Simulation summary

Q: What does GLLB-SC give for ordered In0.5Ga0.5S0.5Se0.5 (Pmn21, no. 31) (biaxially strained by -1% in the (001) plane)?
A: The effective mass of electrons is 0.39 m0.

Task: estimate the DFT (PBEsol) result for Ga2SeTe2 (Imm2) (+2.25% uniaxial strain along [100], other dimensions held).
Answer: effective mass of electrons 0.11 m0

Task: estimate the DFT (LDA) result for TiHf2SiO8 (Cmm2, no. 35) (biaxially strained by -1% in the (001) plane) (remark: doubtful).
Answer: effective mass of electrons 1.42 m0

Task: estimate the DFT (r2SCAN) result for Zn3Pb2Te5 (R3m, no. 160) (at 3 GPa).
Answer: effective mass of electrons 0.60 m0

Q: What does GAM give for BeTe (F-43m) (+1.2% uniaxial strain along [110])?
A: The effective mass of electrons is 0.42 m0.

Q: What does hybrid DFT (HSE06) give for GeBi2Te4 (R-3m, no. 166) (biaxially strained by -1% in the (10-10) plane)?
A: The effective mass of electrons is 0.12 m0.

Task: estimate the PBEsol+D3 result for C20H10N2 (P-1, no. 2) (remark: doubtful).
Answer: effective mass of electrons 2.87 m0

Task: estimate the DFT (PBEsol) result for NbCs2O3F (I4mm, no. 107) (remark: doubtful).
Answer: effective mass of electrons 0.43 m0

Q: What does HSE06+D3(BJ) give for CH8N4O4Te (P-1, no. 2) (biaxially strained by +2% in the (100) plane)?
A: The effective mass of electrons is 0.98 m0.

Q: What does SOGGA give for Ga2Se2Te (I41md) (+0.75% biaxial strain in the (001) plane)?
A: The effective mass of electrons is 0.34 m0.

Task: estimate the r2SCAN+D3(BJ) result for InSH (Pm, no. 6).
Answer: effective mass of electrons 0.33 m0

Task: estimate the DFT (PBEsol) result for Al4Sc2InN7 (R3m, no. 160) (under biaxial strain of +2% in the (0001) plane, other dimensions fixed).
Answer: effective mass of electrons 0.33 m0